Simulation summary

We ran HSE06+SOC on electrons in Ca3GaN3 [P63/m] and found that its Seebeck coefficient α for a doping density of 1e+18/cm³ at 300 K is -326 μV K⁻¹, its Seebeck coefficient α for a doping density of 1e+19/cm³ at 300 K is -146 μV K⁻¹ and its Seebeck coefficient α for a doping density of 1e+20/cm³ at 300 K is -40 μV K⁻¹. When hole transport in NaCl-type YSb is calculated with r²SCAN+SOC (remark: The undoped crystal's own electrons and holes change the coefficient by 10 μV/K or more up to 10²¹ per cm³ at 300 K, up to 10²¹ at 600 K and up to 10²¹ at 900 K, and the second set's often at heavier doping and lower temperature too. Those values, of which some even have their sign reversed, hang on the overlap, and on giving electrons and holes the same relaxation time. r2SCAN can close a real gap. HSE06 gives these bands no gap), the Seebeck coefficient α for a doping density of 1e+18/cm³ at 300 K is -8 μV K⁻¹, the Seebeck coefficient α for a doping density of 1e+19/cm³ at 300 K is -8 μV K⁻¹, the Seebeck coefficient α for a doping density of 1e+20/cm³ at 300 K is -8 μV K⁻¹ and the Seebeck coefficient α for a doping density of 1e+21/cm³ at 300 K is 5 μV K⁻¹. When electrons in the conduction band of defect chalcopyrite HgAl2Se4 [I-4] is calculated with HSE06+SOC, the Seebeck coefficient α for a doping density of 1e+18/cm³ at 300 K is -289 μV K⁻¹, the Seebeck coefficient α for a doping density of 1e+19/cm³ at 300 K is -118 μV K⁻¹ and the Seebeck coefficient α for a doping density of 1e+20/cm³ at 300 K is -32 μV K⁻¹. When holes in Zr2Pd2AlSb [I-42d] is calculated with r²SCAN+SOC (remark: The undoped crystal's own electrons and holes change the coefficient by 10 μV/K or more up to 10¹⁹ per cm³ at 600 K and up to 10²⁰ at 900 K, and the second set's often at heavier doping and lower temperature too. Those values, of which some even have their sign reversed, hang on the gap, and on giving electrons and holes the same relaxation time. HSE06 gives these bands a gap of 0.79 eV), the Seebeck coefficient α for a doping density of 1e+18/cm³ at 300 K is 705 μV K⁻¹, the Seebeck coefficient α for a doping density of 1e+19/cm³ at 300 K is 507 μV K⁻¹, the Seebeck coefficient α for a doping density of 1e+20/cm³ at 300 K is 310 μV K⁻¹ and the Seebeck coefficient α for a doping density of 1e+21/cm³ at 300 K is 125 μV K⁻¹. When hole transport in Bi1 Sc1 Se3 [R3m] is calculated with r²SCAN+SOC (remark: The undoped crystal's own electrons and holes change the coefficient by 10 μV/K or more up to 10¹⁸ per cm³ at 600 K and up to 10¹⁹ at 900 K, and the second set's often at heavier doping and lower temperature too. Those values hang on the gap, and on giving electrons and holes the same relaxation time. r2SCAN usually makes a gap too narrow. HSE06 gives these bands a gap of 0.65 eV), the Seebeck coefficient α for a doping density of 1e+18/cm³ at 300 K is 398 μV K⁻¹, the Seebeck coefficient α for a doping density of 1e+19/cm³ at 300 K is 208 μV K⁻¹, the Seebeck coefficient α for a doping density of 1e+20/cm³ at 300 K is 84 μV K⁻¹ and the Seebeck coefficient α for a doping density of 1e+21/cm³ at 300 K is 24 μV K⁻¹. We ran r²SCAN+SOC on electrons in the conduction band of I2 O8 Rb1 V1 [P-1] (remark: The electrons are so heavy that they may hop rather than move in bands, which the calculation assumes) and found that its Seebeck coefficient α for a doping density of 1e+18/cm³ at 300 K is -708 μV K⁻¹, its Seebeck coefficient α for a doping density of 1e+19/cm³ at 300 K is -510 μV K⁻¹, its Seebeck coefficient α for a doping density of 1e+20/cm³ at 300 K is -311 μV K⁻¹ and its Seebeck coefficient α for a doping density of 1e+21/cm³ at 300 K is -115 μV K⁻¹. We ran HSE06+SOC on hole transport in farringtonite Mg3(PO4)2 (remark: The holes are so heavy that they may hop rather than move in bands, which the calculation assumes) and found that its Seebeck coefficient α for a doping density of 1e+18/cm³ at 300 K is 777 μV K⁻¹, its Seebeck coefficient α for a doping density of 1e+19/cm³ at 300 K is 578 μV K⁻¹, its Seebeck coefficient α for a doping density of 1e+20/cm³ at 300 K is 380 μV K⁻¹ and its Seebeck coefficient α for a doping density of 1e+21/cm³ at 300 K is 185 μV K⁻¹. When electrons in the conduction band of Bi3 In3 S8 [R-3m] is calculated with HSE06+SOC, the Seebeck coefficient α for a doping density of 1e+18/cm³ at 300 K is -4 μV K⁻¹, the Seebeck coefficient α for a doping density of 1e+19/cm³ at 300 K is -4 μV K⁻¹, the Seebeck coefficient α for a doping density of 1e+20/cm³ at 300 K is -4 μV K⁻¹ and the Seebeck coefficient α for a doping density of 1e+21/cm³ at 300 K is -2 μV K⁻¹. When electrons in WO3 [P63/mcm] is calculated with HSE06+SOC, the Seebeck coefficient α for a doping density of 1e+18/cm³ at 300 K is -390 μV K⁻¹, the Seebeck coefficient α for a doping density of 1e+19/cm³ at 300 K is -204 μV K⁻¹, the Seebeck coefficient α for a doping density of 1e+20/cm³ at 300 K is -92 μV K⁻¹ and the Seebeck coefficient α for a doping density of 1e+21/cm³ at 300 K is -31 μV K⁻¹. When hole transport in Be2 O5 Sr3 [P21/c] is calculated with HSE06+SOC, the Seebeck coefficient α for a doping density of 1e+18/cm³ at 300 K is 635 μV K⁻¹, the Seebeck coefficient α for a doping density of 1e+19/cm³ at 300 K is 438 μV K⁻¹, the Seebeck coefficient α for a doping density of 1e+20/cm³ at 300 K is 248 μV K⁻¹ and the Seebeck coefficient α for a doping density of 1e+21/cm³ at 300 K is 100 μV K⁻¹. When electrons in the conduction band of Hg1 P2 [Pna21] is calculated with HSE06+SOC, the Seebeck coefficient α for a doping density of 1e+18/cm³ at 300 K is -542 μV K⁻¹, the Seebeck coefficient α for a doping density of 1e+19/cm³ at 300 K is -348 μV K⁻¹, the Seebeck coefficient α for a doping density of 1e+20/cm³ at 300 K is -176 μV K⁻¹ and the Seebeck coefficient α for a doping density of 1e+21/cm³ at 300 K is -55 μV K⁻¹. When hole transport in P1 Si1 Zn1 [C2/m] is calculated with HSE06+SOC, the Seebeck coefficient α for a doping density of 1e+18/cm³ at 300 K is 386 μV K⁻¹, the Seebeck coefficient α for a doping density of 1e+19/cm³ at 300 K is 197 μV K⁻¹ and the Seebeck coefficient α for a doping density of 1e+20/cm³ at 300 K is 62 μV K⁻¹. We ran r²SCAN+SOC on electrons in As2Se2S [C2/m] (remark: The undoped crystal's own electrons and holes change the coefficient by 10 μV/K or more up to 10¹⁸ per cm³ at 900 K, and the second set's often at heavier doping and lower temperature too. Those values hang on the gap, and on giving electrons and holes the same relaxation time. r2SCAN usually makes a gap too narrow. HSE06 gives these bands a gap of 1.18 eV) and found that its Seebeck coefficient α for a doping density of 1e+18/cm³ at 300 K is -362 μV K⁻¹, its Seebeck coefficient α for a doping density of 1e+19/cm³ at 300 K is -190 μV K⁻¹, its Seebeck coefficient α for a doping density of 1e+20/cm³ at 300 K is -81 μV K⁻¹ and its Seebeck coefficient α for a doping density of 1e+21/cm³ at 300 K is -22 μV K⁻¹. When holes in Li4Ca(BO3)2 [Pnnm] is calculated with HSE06+SOC (remark: The holes are so heavy that they may hop rather than move in bands, which the calculation assumes), the Seebeck coefficient α for a doping density of 1e+18/cm³ at 300 K is 845 μV K⁻¹, the Seebeck coefficient α for a doping density of 1e+19/cm³ at 300 K is 646 μV K⁻¹, the Seebeck coefficient α for a doping density of 1e+20/cm³ at 300 K is 448 μV K⁻¹ and the Seebeck coefficient α for a doping density of 1e+21/cm³ at 300 K is 250 μV K⁻¹. When hole transport in Ag1 Pr1 Sn1 [P63mc] is calculated with HSE06, the Seebeck coefficient α for a doping density of 1e+18/cm³ at 300 K is -17 μV K⁻¹, the Seebeck coefficient α for a doping density of 1e+19/cm³ at 300 K is -17 μV K⁻¹, the Seebeck coefficient α for a doping density of 1e+20/cm³ at 300 K is -14 μV K⁻¹ and the Seebeck coefficient α for a doping density of 1e+21/cm³ at 300 K is 14 μV K⁻¹. We ran r²SCAN+SOC on hole transport in Cu3 O4 P1 [P-43m] (remark: The undoped crystal's own electrons and holes change the coefficient by 10 μV/K or more up to 10²¹ per cm³ at 300 K, up to 10²¹ at 600 K and up to 10²¹ at 900 K, and the second set's often at heavier doping and lower temperature too. Those values, of which some even have their sign reversed, hang on the overlap, and on giving electrons and holes the same relaxation time. r2SCAN can close a real gap. HSE06 gives these bands a gap of 1.15 eV) and found that its Seebeck coefficient α for a doping density of 1e+18/cm³ at 300 K is 11 μV K⁻¹, its Seebeck coefficient α for a doping density of 1e+19/cm³ at 300 K is 11 μV K⁻¹, its Seebeck coefficient α for a doping density of 1e+20/cm³ at 300 K is 15 μV K⁻¹ and its Seebeck coefficient α for a doping density of 1e+21/cm³ at 300 K is 35 μV K⁻¹. We ran HSE06+SOC on hole transport in Ca1 Ga1 O5 Sb1 [C2/c] and found that its Seebeck coefficient α for a doping density of 1e+18/cm³ at 300 K is 678 μV K⁻¹, its Seebeck coefficient α for a doping density of 1e+19/cm³ at 300 K is 480 μV K⁻¹, its Seebeck coefficient α for a doping density of 1e+20/cm³ at 300 K is 287 μV K⁻¹ and its Seebeck coefficient α for a doping density of 1e+21/cm³ at 300 K is 124 μV K⁻¹. When hole transport in B6 O18 Rh1 Sr6 Y1 [R-3] is calculated with r²SCAN+SOC (remark: The holes are so heavy that they may hop rather than move in bands, which the calculation assumes), the Seebeck coefficient α for a doping density of 1e+18/cm³ at 300 K is 741 μV K⁻¹, the Seebeck coefficient α for a doping density of 1e+19/cm³ at 300 K is 543 μV K⁻¹, the Seebeck coefficient α for a doping density of 1e+20/cm³ at 300 K is 343 μV K⁻¹ and the Seebeck coefficient α for a doping density of 1e+21/cm³ at 300 K is 131 μV K⁻¹. We ran r²SCAN+SOC on hole transport in Ba3 In2 P4 [C2/c] and found that its Seebeck coefficient α for a doping density of 1e+18/cm³ at 300 K is 442 μV K⁻¹, its Seebeck coefficient α for a doping density of 1e+19/cm³ at 300 K is 250 μV K⁻¹, its Seebeck coefficient α for a doping density of 1e+20/cm³ at 300 K is 99 μV K⁻¹ and its Seebeck coefficient α for a doping density of 1e+21/cm³ at 300 K is 37 μV K⁻¹. We ran HSE06+SOC on electrons in CuAu-ordered Ga2SbAs [P-4m2] and found that its Seebeck coefficient α for a doping density of 1e+18/cm³ at 300 K is -178 μV K⁻¹, its Seebeck coefficient α for a doping density of 1e+19/cm³ at 300 K is -112 μV K⁻¹ and its Seebeck coefficient α for a doping density of 1e+20/cm³ at 300 K is -43 μV K⁻¹. We ran HSE06+SOC on electrons in the conduction band of Al3 In1 N4 [Cm] and found that its Seebeck coefficient α for a doping density of 1e+18/cm³ at 300 K is -323 μV K⁻¹, its Seebeck coefficient α for a doping density of 1e+19/cm³ at 300 K is -143 μV K⁻¹ and its Seebeck coefficient α for a doping density of 1e+20/cm³ at 300 K is -38 μV K⁻¹. When electrons in the conduction band of kesterite AgCuZnSnSe4 is calculated with HSE06+SOC, the Seebeck coefficient α for a doping density of 1e+18/cm³ at 300 K is -207 μV K⁻¹, the Seebeck coefficient α for a doping density of 1e+19/cm³ at 300 K is -70 μV K⁻¹ and the Seebeck coefficient α for a doping density of 1e+20/cm³ at 300 K is -42 μV K⁻¹. When electrons in the conduction band of Ca3 Ge1 N3 [R-3] is calculated with r²SCAN+SOC (remark: The undoped crystal's own electrons and holes change the coefficient by 10 μV/K or more up to 10¹⁹ per cm³ at 900 K, and the second set's often at heavier doping and lower temperature too. Those values hang on the gap, and on giving electrons and holes the same relaxation time. r2SCAN usually makes a gap too narrow. HSE06 gives these bands a gap of 1.26 eV), the Seebeck coefficient α for a doping density of 1e+18/cm³ at 300 K is -481 μV K⁻¹, the Seebeck coefficient α for a doping density of 1e+19/cm³ at 300 K is -285 μV K⁻¹, the Seebeck coefficient α for a doping density of 1e+20/cm³ at 300 K is -112 μV K⁻¹ and the Seebeck coefficient α for a doping density of 1e+21/cm³ at 300 K is -24 μV K⁻¹. We ran HSE06+SOC on hole transport in α-NbO(PO4) and found that its Seebeck coefficient α for a doping density of 1e+18/cm³ at 300 K is 743 μV K⁻¹, its Seebeck coefficient α for a doping density of 1e+19/cm³ at 300 K is 545 μV K⁻¹, its Seebeck coefficient α for a doping density of 1e+20/cm³ at 300 K is 348 μV K⁻¹ and its Seebeck coefficient α for a doping density of 1e+21/cm³ at 300 K is 160 μV K⁻¹. We ran r²SCAN+SOC on electrons in the conduction band of Al2 P1 Sb1 [I-42d] and found that its Seebeck coefficient α for a doping density of 1e+18/cm³ at 300 K is -458 μV K⁻¹, its Seebeck coefficient α for a doping density of 1e+19/cm³ at 300 K is -267 μV K⁻¹, its Seebeck coefficient α for a doping density of 1e+20/cm³ at 300 K is -108 μV K⁻¹ and its Seebeck coefficient α for a doping density of 1e+21/cm³ at 300 K is -30 μV K⁻¹. When electrons in the conduction band of Mg1 Na2 O8 P2 Sr1 [C2/c] is calculated with HSE06+SOC, the Seebeck coefficient α for a doping density of 1e+18/cm³ at 300 K is -395 μV K⁻¹, the Seebeck coefficient α for a doping density of 1e+19/cm³ at 300 K is -205 μV K⁻¹ and the Seebeck coefficient α for a doping density of 1e+20/cm³ at 300 K is -64 μV K⁻¹. When hole transport in H9 K2 Re1 [P-62m] is calculated with HSE06+SOC (remark: The holes are so heavy that they may hop rather than move in bands, which the calculation assumes), the Seebeck coefficient α for a doping density of 1e+18/cm³ at 300 K is 712 μV K⁻¹, the Seebeck coefficient α for a doping density of 1e+19/cm³ at 300 K is 513 μV K⁻¹, the Seebeck coefficient α for a doping density of 1e+20/cm³ at 300 K is 314 μV K⁻¹ and the Seebeck coefficient α for a doping density of 1e+21/cm³ at 300 K is 115 μV K⁻¹. We ran r²SCAN+SOC on hole transport in α-Li3AlH6 and found that its Seebeck coefficient α for a doping density of 1e+18/cm³ at 300 K is 670 μV K⁻¹, its Seebeck coefficient α for a doping density of 1e+19/cm³ at 300 K is 472 μV K⁻¹, its Seebeck coefficient α for a doping density of 1e+20/cm³ at 300 K is 276 μV K⁻¹ and its Seebeck coefficient α for a doping density of 1e+21/cm³ at 300 K is 101 μV K⁻¹. When electrons in the conduction band of Ba2 Cl1 P1 [R-3m] is calculated with r²SCAN+SOC, the Seebeck coefficient α for a doping density of 1e+18/cm³ at 300 K is -510 μV K⁻¹, the Seebeck coefficient α for a doping density of 1e+19/cm³ at 300 K is -314 μV K⁻¹, the Seebeck coefficient α for a doping density of 1e+20/cm³ at 300 K is -136 μV K⁻¹ and the Seebeck coefficient α for a doping density of 1e+21/cm³ at 300 K is -35 μV K⁻¹. We ran r²SCAN+SOC on hole transport in Cd1 O1 [P3m1] (remark: The undoped crystal's own electrons and holes change the coefficient by 10 μV/K or more up to 10¹⁹ per cm³ at 300 K, up to 10²⁰ at 600 K and up to 10²⁰ at 900 K, and the second set's often at heavier doping and lower temperature too. Those values, of which some even have their sign reversed, hang on the gap, and on giving electrons and holes the same relaxation time. r2SCAN usually makes a gap too narrow. HSE06 gives these bands a gap of 1.04 eV) and found that its Seebeck coefficient α for a doping density of 1e+18/cm³ at 300 K is -132 μV K⁻¹, its Seebeck coefficient α for a doping density of 1e+19/cm³ at 300 K is 310 μV K⁻¹, its Seebeck coefficient α for a doping density of 1e+20/cm³ at 300 K is 233 μV K⁻¹ and its Seebeck coefficient α for a doping density of 1e+21/cm³ at 300 K is 90 μV K⁻¹. When electrons in the conduction band of Al2 C1 S1 [I-42d] is calculated with r²SCAN+SOC, the Seebeck coefficient α for a doping density of 1e+18/cm³ at 300 K is -356 μV K⁻¹, the Seebeck coefficient α for a doping density of 1e+19/cm³ at 300 K is -171 μV K⁻¹ and the Seebeck coefficient α for a doping density of 1e+20/cm³ at 300 K is -53 μV K⁻¹. We ran HSE06+SOC on hole transport in F1 O4 Rh1 S1 [P-1] and found that its Seebeck coefficient α for a doping density of 1e+18/cm³ at 300 K is 709 μV K⁻¹, its Seebeck coefficient α for a doping density of 1e+19/cm³ at 300 K is 511 μV K⁻¹, its Seebeck coefficient α for a doping density of 1e+20/cm³ at 300 K is 316 μV K⁻¹ and its Seebeck coefficient α for a doping density of 1e+21/cm³ at 300 K is 135 μV K⁻¹.